Task: estimate the r2SCAN+U result for Cs2Cu2IrO6 (space group R-3m).
Answer: imaginary part of the dielectric constant due to interband transitions at 3 eV 1.5 and imaginary part of the dielectric constant due to interband transitions at 5 eV 2.4

Q: What does DFT (r2SCAN) give for SrCaF5 (space group P4/mmm)?
A: The imaginary part of the dielectric constant due to interband transitions at 0.5 eV is 12, the imaginary part of the dielectric constant due to interband transitions at 0.75 eV is 6.0, the imaginary part of the dielectric constant due to interband transitions at 1 eV is 4.6, the imaginary part of the dielectric constant due to interband transitions at 1.25 eV is 3.2, the imaginary part of the dielectric constant due to interband transitions at 1.5 eV is 3.0 and the imaginary part of the dielectric constant due to interband transitions at 2 eV is 1.2.